DFT results

the isolated Zr adatom on Co(0001) at an A step (square microfacet) was studied in r2SCAN+rVV10 (remark: this method missed its lab check on barriers), where its hopping barrier on the upper terrace equals 0.145 eV, its hopping barrier along the step's foot equals 0.074 eV, its barrier for descending the step by a hop, from its upper edge equals 1.383 eV, its Ehrlich-Schwoebel barrier by a hop (descent saddle less terrace saddle) equals 1.237 eV, its barrier for descending the step by exchange, from its upper edge equals 0.842 eV and its Ehrlich-Schwoebel barrier by exchange (descent saddle less terrace saddle) equals 0.697 eV.

the isolated Ag adatom on Zr(0001) at an A step (square microfacet) was studied in RPBE (remark: the same calculation in r2SCAN+rVV10 missed its lab check on barriers; the slab's magnetism may be an artefact), where its hopping barrier on the upper terrace equals 0.085 eV, its barrier for descending the step by exchange, from its upper edge equals 0.639 eV and its Ehrlich-Schwoebel barrier by exchange (descent saddle less terrace saddle) equals 0.705 eV.

Within r2SCAN+rVV10, the isolated Ti adatom on Rh(111) at an A step (square microfacet) (remark: this method missed its lab check on barriers; the slab's magnetism may be an artefact) is found to have a hopping barrier on the upper terrace of 0.302 eV, a hopping barrier along the step's foot of 0.457 eV, a barrier for descending the step by a hop, from its upper edge of 0.731 eV, a Ehrlich-Schwoebel barrier by a hop (descent saddle less terrace saddle) of 0.741 eV, a barrier for descending the step by exchange, from its upper edge of 0.348 eV and a Ehrlich-Schwoebel barrier by exchange (descent saddle less terrace saddle) of 0.357 eV.

Within r2SCAN+rVV10, the isolated Mg adatom on Cu(111) at an A step (square microfacet) (remark: this method missed its lab check on barriers) is found to have a hopping barrier on the upper terrace of 0.027 eV, a hopping barrier along the step's foot of 0.159 eV, a barrier for descending the step by a hop, from its upper edge of 0.488 eV, a Ehrlich-Schwoebel barrier by a hop (descent saddle less terrace saddle) of 0.494 eV, a barrier for descending the step by exchange, from its upper edge of 0.574 eV and a Ehrlich-Schwoebel barrier by exchange (descent saddle less terrace saddle) of 0.581 eV.

Within r2SCAN+rVV10, a single Rh adatom at a densely packed step edge of Pt(100) (remark: this method missed its lab check on barriers; functionals disagree on its spin) is found to have a hopping barrier on the upper terrace of 1.116 eV, a hopping barrier along the step's foot of 0.744 eV, a barrier for descending the step by a hop, from its upper edge of 1.254 eV, a Ehrlich-Schwoebel barrier by a hop (descent saddle less terrace saddle) of 0.185 eV, a barrier for descending the step by exchange, from its upper edge of 0.820 eV and a Ehrlich-Schwoebel barrier by exchange (descent saddle less terrace saddle) of -0.249 eV.

the isolated In adatom on Ru(0001) at an A step (square microfacet) was studied in RPBE (remark: the same calculation in r2SCAN+rVV10 missed its lab check on barriers), where its hopping barrier on the upper terrace equals 0.065 eV, its hopping barrier along the step's foot equals 0.327 eV, its barrier for descending the step by a hop, from its upper edge equals 0.103 eV and its Ehrlich-Schwoebel barrier by a hop (descent saddle less terrace saddle) equals 0.209 eV.

a single Al adatom at a B step (with a triangular microfacet), with Zn in every second site of its edge, of Al(111) was studied in r2SCAN+rVV10 (remark: this method missed its lab check on barriers; the adatom is metastable, as it's lower once it enters or rearranges the surface; the added element's arrangement is assumed), where its hopping barrier on the upper terrace equals 0.116 eV, its hopping barrier along the step's foot equals 0.403 eV, its barrier for descending the step by a hop, from its upper edge equals 0.048 eV, its Ehrlich-Schwoebel barrier by a hop (descent saddle less terrace saddle) equals 0.067 eV, its barrier for descending the step by exchange, from its upper edge equals 0.000 eV and its Ehrlich-Schwoebel barrier by exchange (descent saddle less terrace saddle) equals 0.019 eV.